Simulation summary

[DFT (r2SCAN)] Nb2CN (P6_3/mmc), (11-20) surface, 6.2 Å film: density of states within about 0.2 eV of the Fermi level = 0.375 states/eV per atom